Simulation summary

According to DFT-PBEsol, Pt₃FeNb₂ in R3̄m (remark: not the ground state) has a density ρ of 14.86 g cm⁻³, a nearest-neighbor distance averaged over all atoms of 2.629 Å, a unit-cell parameter a of 5.180 Å, a length of lattice vector c of 11.93 Å and a ⟨d⟩ from the Nb site to its 16 NNs of 3.010 Å.

According to DFT-PBE, InGa2P3 in P63mc has a density ρ of 4.236 g cm⁻³, a nearest-neighbor distance averaged over all atoms of 2.416 Å, a unit-cell parameter a of 3.987 Å, a length of lattice vector c of 19.77 Å and a ⟨d⟩ from the P site to its 4 NNs of 2.453 Å.

At the DFT-PBE level, Cd₃AgAu₃Co in P4mm shows a density ρ of 12.52 g cm⁻³, a nearest-neighbor distance averaged over all atoms of 2.877 Å, a unit-cell parameter a of 4.265 Å, a length of lattice vector c of 7.984 Å and an avg. 1NN shell distance (Au site) of 2.927 Å.

According to DFT-PBEsol, InAu₃ in Cmmm has a density ρ of 15.87 g cm⁻³, a nearest-neighbor distance averaged over all atoms of 2.820 Å, a unit-cell parameter a of 2.973 Å, a lattice parameter b of 5.130 Å, a length of lattice vector c of 9.684 Å and a minimum distance from Au to any other atom of 2.798 Å.